Computed values

Q: What does r²SCAN give for a Zn atom (bonded to 3 O at 1.85 to 1.91 Å) in a-InGaZnO₄ at a low density of 5.24 g/cm³ (quenched, defect-free, sample ID 1) (remark: such values missed their lab check; a learned potential made the glass)?
A: The ⁶⁷Zn quadrupole coupling constant (C_Q) is 52.5 MHz and the η (EFG) is 0.17.

Task: estimate the r²SCAN result for a Zn atom (neighbours O at 1.88 and 1.96 Å; H at 1.59 Å; nearest metal Zn at 2.66 Å; 1.59 Å from the defect) at an O vacancy holding two H (charge +2; as one H on metal and a hydroxyl; the missing O was bonded to 1 In and 2 Zn; nearest metals Zn at 1.9 Å, In at 2.2 Å, Zn at 2.4 Å, In at 3.1 Å and Zn at 3.6 Å) in amorphous In-Ga-Zn-O (In:Ga:Zn = 2:1:3) (remark: such values missed their lab check; a learned potential made the glass).
Answer: ⁶⁷Zn quadrupole coupling constant (C_Q) 53.5 MHz and η (EFG) 0.43

Q: What does HSE06 on r2SCAN geometries give for a Zn atom (bonded to 4 O at 1.97 to 2.04 Å) in amorphous In-Ga-Zn-O (In:Ga:Zn = 5:1:6) (quenched, defect-free, sample ID 1) (remark: such values missed their lab check; a learned potential made the glass)?
A: The ⁶⁷Zn quadrupole coupling constant (C_Q) is 11.6 MHz.

Q: What does r²SCAN give for a Zn atom (bonded to 4 O; 2.58 Å from the defect) at an O vacancy holding two H (charge +2; as one H on metal and a hydroxyl; the missing O was bonded to 2 In, 1 Ga and 1 Zn; nearest metals Zn at 2.0 Å, Ga at 2.1 Å, In at 2.5 Å, In at 2.9 Å and Ga at 3.2 Å) in amorphous In-Ga-Zn oxide (In:Ga:Zn = 1:2:1) (remark: such values missed their lab check; a learned potential made the glass)?
A: The ⁶⁷Zn quadrupole coupling constant (C_Q) is -22.0 MHz and the η (EFG) is 0.53.

Q: What does HSE06 on r2SCAN geometries give for a Zn atom (bonded to 4 O; 3.67 Å from the defect) at interstitial H (charge -1; as H on metal; nearest metals Zn at 1.6 Å, In at 2.1 Å, Zn at 2.5 Å, Ga at 2.5 Å and Zn at 3.2 Å) in amorphous In-Ga-Zn-O (In:Ga:Zn = 2:1:2) (remark: such values missed their lab check; a learned potential made the glass; usually not the lowest form at this charge; includes a lasting rearrangement of the glass)?
A: The ⁶⁷Zn quadrupole coupling constant (C_Q) is 24.6 MHz.

Task: estimate the r²SCAN result for a Zn atom (bonded to 4 O; 3.70 Å from the defect) at an O vacancy holding two H (charge +2; as one H on metal and a hydroxyl; the missing O was bonded to 1 Ga and 3 Zn; nearest metals Ga at 1.7 Å, Zn at 2.0 Å, Zn at 2.1 Å, Zn at 2.4 Å and Ga at 3.3 Å) in amorphous In-Ga-Zn oxide (In:Ga:Zn = 1:3:6) (remark: such values missed their lab check; a learned potential made the glass; includes a lasting rearrangement of the glass).
Answer: ⁶⁷Zn quadrupole coupling constant (C_Q) -18.4 MHz and η (EFG) 0.79

Q: What does HSE06 on r2SCAN geometries give for a Zn atom (bonded to 3 O; to 4 O without the defect; 3.14 Å from the defect) at interstitial H (charge -1; as a hydroxyl; nearest metals In at 2.7 Å, In at 2.8 Å, In at 2.9 Å, In at 3.0 Å and Zn at 3.1 Å) in amorphous In-Ga-Zn oxide (In:Ga:Zn = 3:1:1) (remark: such values missed their lab check; a learned potential made the glass; metals trap two of the electrons, and in HSE06 such forms are almost never as stable as charge +1; includes a lasting rearrangement of the glass)?
A: The ⁶⁷Zn quadrupole coupling constant (C_Q) is 28.4 MHz.

Task: estimate the r²SCAN result for a Zn atom (bonded to 4 O at 1.95 to 2.05 Å) (the higher in coupling of 2 such) in amorphous In-Ga-Zn oxide (In:Ga:Zn = 1:1:2) (defect-free, quenched sample 1) (remark: such values missed their lab check; a learned potential made the glass).
Answer: ⁶⁷Zn quadrupole coupling constant (C_Q) 15.6 MHz and η (EFG) 0.70

Task: estimate the HSE06 on r2SCAN geometries result for a Zn atom (bonded to 4 O; to 5 O without the defect; 2.42 Å from the defect) at an O vacancy (charge 0; the missing O was bonded to 2 In and 2 Zn; nearest metals In at 1.8 Å, In at 2.2 Å, Zn at 2.4 Å, Zn at 3.0 Å and Zn at 3.4 Å) in amorphous In-Ga-Zn-O (In:Ga:Zn = 1:1:4) (remark: such values missed their lab check; a learned potential made the glass; it may ionize in a larger cell; the sign means little, as η is near 1).
Answer: ⁶⁷Zn quadrupole coupling constant (C_Q) -14.3 MHz

Q: What does r²SCAN give for a Zn atom (bonded to 4 O; 3.12 Å from the defect) at interstitial H (charge -1; as a hydroxyl; nearest metals Ga at 2.5 Å, Ga at 2.5 Å, Zn at 2.5 Å, Zn at 2.6 Å and Zn at 2.8 Å) in amorphous Ga-Zn oxide (Ga:Zn = 1:1) (remark: such values missed their lab check; a learned potential made the glass; metals trap two of the electrons, and in HSE06 such forms are almost never as stable as charge +1)?
A: The ⁶⁷Zn quadrupole coupling constant (C_Q) is -13.2 MHz and the η (EFG) is 0.23.

Q: What does LAK on r2SCAN geometries give for a Zn atom (bonded to 4 O at 1.87 to 2.05 Å) in amorphous In-Ga-Zn-O (In:Ga:Zn = 3:1:2) (quenched, defect-free, sample ID 6) (remark: such values missed their lab check; a learned potential made the glass)?
A: The ⁶⁷Zn quadrupole coupling constant (C_Q) is -25.8 MHz.

Q: What does HSE06 on r2SCAN geometries give for a Zn atom (with a share of the trapped electrons; neighbours O at 1.95, 2.08 and 2.08 Å; nearest metal Ga at 2.38 Å; 2.48 Å from the defect) at interstitial H (charge -1; as a hydroxyl; nearest metals Zn at 2.4 Å, Zn at 2.5 Å, Ga at 2.5 Å, Zn at 2.8 Å and In at 3.1 Å) in amorphous In-Ga-Zn-O (In:Ga:Zn = 1:3:2) (remark: such values missed their lab check; a learned potential made the glass; metals trap two of the electrons, and in HSE06 such forms are almost never as stable as charge +1; includes a lasting rearrangement of the glass)?
A: The ⁶⁷Zn quadrupole coupling constant (C_Q) is 35.9 MHz and the η (EFG) is 0.13.

Task: estimate the r²SCAN result for a Zn atom (bonded to 4 O at 1.94 to 2.07 Å) in amorphous oxide of In and Zn in the atomic ratio 1:3 (quenched, defect-free, sample ID 3) (remark: such values missed their lab check; a learned potential made the glass; the sign means little, as η is near 1).
Answer: ⁶⁷Zn quadrupole coupling constant (C_Q) -21.0 MHz and η (EFG) 0.98

Q: What does r²SCAN give for a Zn atom (bonded to 4 O; 2.60 Å from the defect) at interstitial H (charge -1; as a hydroxyl; nearest metals Zn at 2.5 Å, Zn at 2.5 Å, Zn at 2.6 Å, Zn at 2.6 Å and In at 2.7 Å) in amorphous oxide of In and Zn in the atomic ratio 1:2 (remark: such values missed their lab check; a learned potential made the glass; it may ionize in a larger cell; metals trap two of the electrons, and in HSE06 such forms are almost never as stable as charge +1)?
A: The ⁶⁷Zn quadrupole coupling constant (C_Q) is 35.3 MHz and the η (EFG) is 0.31.

Q: What does HSE06 on r2SCAN geometries give for a Zn atom (bonded to 4 O; 3.79 Å from the defect) at an O vacancy holding one H (charge +1; as H on metal; the missing O was bonded to 1 In and 4 Zn; nearest metals Zn at 1.8 Å, Zn at 2.2 Å, In at 2.2 Å, Zn at 2.6 Å and Zn at 2.7 Å) in amorphous oxide of In and Zn in the atomic ratio 1:5 (remark: such values missed their lab check; a learned potential made the glass; the sign means little, as η is near 1)?
A: The ⁶⁷Zn quadrupole coupling constant (C_Q) is -19.1 MHz.

Q: What does r²SCAN give for a Zn atom (neighbours O at 1.89, 1.94, 1.99 and 2.02 Å; nearest metal Ga at 3.05 Å; 3.98 Å from the defect) at an O vacancy (charge +2; the missing O was bonded to 3 In and 1 Zn; nearest metals Zn at 2.1 Å, In at 2.5 Å, In at 2.8 Å, In at 2.9 Å and Zn at 3.2 Å) in amorphous In-Ga-Zn-O (In:Ga:Zn = 5:1:3) (remark: such values missed their lab check; a learned potential made the glass; includes a lasting rearrangement of the glass; the sign means little, as η is near 1)?
A: The ⁶⁷Zn quadrupole coupling constant (C_Q) is -18.3 MHz and the η (EFG) is 0.94.

Q: What does HSE06 on r2SCAN geometries give for a Zn atom (bonded to 5 O; to 4 O without the defect; 3.45 Å from the defect) at an O vacancy holding one H (charge -1; as H on metal; the missing O was bonded to 3 In and 1 Zn; nearest metals In at 1.7 Å, In at 2.3 Å, In at 2.5 Å, In at 2.5 Å and Zn at 3.5 Å) in amorphous In-Zn oxide (In:Zn = 1:1) (remark: such values missed their lab check; a learned potential made the glass; it may ionize in a larger cell; metals trap two of the electrons, and in HSE06 such forms are almost never as stable as charge +1)?
A: The ⁶⁷Zn quadrupole coupling constant (C_Q) is -8.9 MHz.

Task: estimate the r²SCAN result for a Zn atom (bonded to 4 O at 1.97 to 2.00 Å) in amorphous oxide of Ga and Zn in the atomic ratio 1:5 (quenched, defect-free, sample ID 1) (remark: such values missed their lab check; a learned potential made the glass).
Answer: ⁶⁷Zn quadrupole coupling constant (C_Q) 11.1 MHz and η (EFG) 0.31

Task: estimate the LAK on r2SCAN geometries result for a Zn atom (bonded to 5 O at 1.99 to 2.17 Å) in amorphous In-Ga-Zn-O (In:Ga:Zn = 4:2:3) (quenched, defect-free, sample ID 2) (remark: such values missed their lab check; a learned potential made the glass).
Answer: ⁶⁷Zn quadrupole coupling constant (C_Q) 17.3 MHz

Q: What does LAK on r2SCAN geometries give for a Zn atom (neighbours O at 1.88, 1.89 and 1.93 Å; nearest metal Ga at 2.91 Å; 2.44 Å from the defect) at interstitial H (charge +1; as a hydroxyl; nearest metals Ga at 2.4 Å, Zn at 2.4 Å, Zn at 2.4 Å, Zn at 2.7 Å and Zn at 2.9 Å) in amorphous oxide of Ga and Zn in the atomic ratio 1:2 (remark: such values missed their lab check; a learned potential made the glass; includes a lasting rearrangement of the glass)?
A: The ⁶⁷Zn quadrupole coupling constant (C_Q) is 50.7 MHz and the η (EFG) is 0.36.

Task: estimate the LAK on r2SCAN geometries result for a Zn atom (with a share of the trapped electrons; neighbours O at 1.97, 1.98 and 2.47 Å; nearest metal In at 2.53 Å; 2.32 Å from the defect) at interstitial H (charge -1; as a hydroxyl; nearest metals Zn at 2.3 Å, In at 2.5 Å, In at 2.6 Å, In at 2.6 Å and In at 2.8 Å) in amorphous In-Ga-Zn-O (In:Ga:Zn = 4:1:1) (remark: such values missed their lab check; a learned potential made the glass; it may ionize in a larger cell; metals trap two of the electrons, and in HSE06 such forms are almost never as stable as charge +1).
Answer: ⁶⁷Zn quadrupole coupling constant (C_Q) 38.5 MHz and η (EFG) 0.54

Task: estimate the r²SCAN result for a Zn atom (bonded to 4 O; 3.53 Å from the defect) at an O vacancy holding one H (charge -1; as H on metal; the missing O was bonded to 1 In and 2 Ga; nearest metals Ga at 2.0 Å, In at 2.1 Å, Ga at 2.2 Å, Ga at 2.6 Å and Ga at 3.4 Å) in amorphous In-Ga-Zn-O (In:Ga:Zn = 2:3:1) (remark: such values missed their lab check; a learned potential made the glass; it may ionize in a larger cell; metals trap two of the electrons, and in HSE06 such forms are almost never as stable as charge +1; the sign means little, as η is near 1).
Answer: ⁶⁷Zn quadrupole coupling constant (C_Q) 19.7 MHz and η (EFG) 0.95